[r2SCAN on HSE06 geometries] 4H-SiC (space group P63mc), Os on Si's site, 4H polytype, charge -1, spin 1/2, on the hexagonal site of Si, about Cs symmetry, nucleus: C with 3 Si at 1.83 to 1.84 Å and 1 Os at 2.06 Å, 2.06 Å from the atom with the most spin: N↑ − N↓ in the atom's Voronoi cell = 0.061 electrons
[DD-PBE0 on HSE06 geometries] monoclinic HfO₂ (space group P2₁/c, No. 14), Nᵢ-Nb_Hf, charge -1, spin 1/2, about C1 symmetry, nucleus: Nb with 7 O at 2.00 to 2.33 Å and 1 N at 2.10 Å, part of the defect and with the most spin (remark: this charge is never the stable one): N↑ − N↓ in the atom's Voronoi cell = 0.789 electrons